{"compound": "Co(0001) with an adatom", "system": "reaction Co* + HCOOH(g) → Co(HCOO)(g) + 0.5 H2(g) at the added Co atom (originally bonded to 3 Co), 1.31 nm² cell", "method": "r2SCAN+rVV10", "remark": "not checked against measurements", "overall reaction energy per atom removed [eV]": 2.75}
{"compound": "SnF4(001)", "system": "reaction Sn* + 4 F* + 2 CH4(g) → Sn vacancy + SnF2(CH3)2(g) + 2 HF(g) at a top Sn atom (originally bonded to 6 F), 1.65 nm² cell", "method": "ωB97M-V//r2SCAN+rVV10", "remark": "r2SCAN+rVV10 missed its lab check on which materials etch", "overall reaction energy per atom removed [eV]": 5.17}
{"compound": "solid ZnO", "space_group": "P63mc", "system": "etch reaction ZnO(s) + 2 HCl(g) + 2 pyridine(g) → ZnCl2(py)2(g) + H2O(g) (py = pyridine)", "method": "ωB97M-V//r2SCAN+rVV10", "remark": "only r2SCAN+rVV10 has a lab check's verdict", "overall reaction energy per atom removed [eV]": -2.08}
{"compound": "solid LaF3", "space_group": "P-3c1", "system": "etch reaction LaF3(s) + Hdmae(g) → LaF2(dmae)(g) + HF(g) (dmae = 2-dimethylaminoethoxide)", "method": "RPBE//r2SCAN+rVV10", "remark": "only r2SCAN+rVV10 has a lab check's verdict", "overall reaction energy per atom removed [eV]": 2.75}
{"compound": "(100) crystal face of the δ form of ZnCl2", "system": "reaction Zn* + 2 Cl* + 2 N2H4(g) → Zn vacancy + ZnCl2(N2H4)2(g) at a top Zn atom (originally bonded to 4 Cl), surface unit cell of 1.82 nm²", "method": "ωB97M-V//r2SCAN+rVV10", "remark": "not checked against measurements", "overall reaction energy per atom removed [eV]": 0.50}
{"compound": "α-AlF3(01-12) plus one AlF3 unit", "system": "reaction Al* + 3 F* + CO(g) → AlF3(CO)(g) at the added Al atom (originally bonded to 5 F), surface unit cell of 1.92 nm²", "method": "r2SCAN+rVV10", "remark": "not checked against measurements", "overall reaction energy per atom removed [eV]": 2.77}
{"compound": "hexacoordinate site on the (100) face of ScF3", "system": "reaction Sc* + 3 F* + 3 Sn(acac)2(g) → Sc vacancy + Sc(acac)3(g) + 3 SnF(acac)(g) at a top Sc atom (originally bonded to 6 F), surface unit cell of 1.62 nm²", "method": "ωB97M-V//r2SCAN+rVV10", "remark": "r2SCAN+rVV10 missed its lab check on which materials etch; includes a rearrangement of the surface; the vacancy's form may be peculiar to r2SCAN+rVV10", "overall reaction energy per atom removed [eV]": 2.64}
{"compound": "amorphous HfOF2", "system": "reaction Hf* + 4 F* + 3 Hhfac(g) → Hf vacancy + HfF(hfac)3(g) + 3 HF(g) at a top Hf atom (originally bonded to 6 F), 1.39 nm² cell", "method": "ωB97M-V//r2SCAN+rVV10", "remark": "r2SCAN+rVV10 missed its lab check on which materials etch; one site of one small amorphous model", "overall reaction energy per atom removed [eV]": 2.30}
{"compound": "solid BaF2", "space_group": "Fm-3m", "system": "etch reaction BaF2(s) + CH4(g) → BaF(CH3)(g) + HF(g)", "method": "RPBE//r2SCAN+rVV10", "remark": "only r2SCAN+rVV10 has a lab check's verdict", "overall reaction energy per atom removed [eV]": 5.58}
{"compound": "clean bixbyite In2O3(111)", "system": "reaction In* + 3 Hacac(g) → In vacancy holding 3 H + In(acac)3(g) at a top In atom (originally bonded to 5 O), surface unit cell of 1.78 nm²", "method": "HSE06-D3(BJ)//r2SCAN+rVV10", "remark": "r2SCAN+rVV10 missed its lab check on which materials etch", "overall reaction energy per atom removed [eV]": -0.94}
{"compound": "(110)-oriented NiF2 surface", "system": "reaction Ni* + 2 F* + HCl(g) → Ni vacancy + NiFCl(g) + HF(g) at a top Ni atom (originally bonded to 5 F), surface unit cell of 1.20 nm²", "method": "HSE06-D3(BJ)//r2SCAN+rVV10", "remark": "r2SCAN+rVV10 missed its lab check on which materials etch", "overall reaction energy per atom removed [eV]": 4.57}
{"compound": "solid TiO2", "space_group": "P42/mnm", "system": "etch reaction TiO2(s) + 4 Hhfac(g) → Ti(hfac)4(g) + 2 H2O(g)", "method": "HSE06-D3(BJ)//r2SCAN+rVV10", "remark": "only r2SCAN+rVV10 has a lab check's verdict", "overall reaction energy per atom removed [eV]": 0.62}
{"compound": "α-Al2O3(0001) slab with a fluorinated surface holding 15.3 F per nm²", "system": "reaction Al* + 3 F* + PMe3(g) → Al vacancy + AlF3(PMe3)(g) at a top Al atom (originally bonded to 3 O and 3 F), surface unit cell of 1.37 nm²", "method": "HSE06-D3(BJ)//r2SCAN+rVV10", "remark": "not checked against measurements", "overall reaction energy per atom removed [eV]": 2.93}
{"compound": "(010)-oriented YF3 surface", "system": "reaction Y* + 3 F* + 2 Sn(acac)2(g) → Y vacancy + YF(acac)2(g) + 2 SnF(acac)(g) at a top Y atom (originally bonded to 8 F), surface unit cell of 1.66 nm²", "method": "HSE06-D3(BJ)//r2SCAN+rVV10", "remark": "r2SCAN+rVV10 missed its lab check on which materials etch", "overall reaction energy per atom removed [eV]": 4.25}
{"compound": "amorphous AlOF", "system": "reaction Al* + 3 F* + 2 pyridine(g) → Al vacancy + AlF3(py)2(g) (py = pyridine) at a top Al atom (originally bonded to 4 F and 2 O), in a rebuilt form of the surface, 1.39 nm² cell", "method": "r2SCAN+rVV10", "remark": "not checked against measurements; one site of one small amorphous model", "overall reaction energy per atom removed [eV]": 2.68}
{"compound": "solid MgCl2", "space_group": "R-3m", "system": "etch reaction MgCl2(s) + TMEDA(g) → MgCl2(TMEDA)(g) (TMEDA = tetramethylethylenediamine)", "method": "r2SCAN+rVV10", "overall reaction energy per atom removed [eV]": 0.30}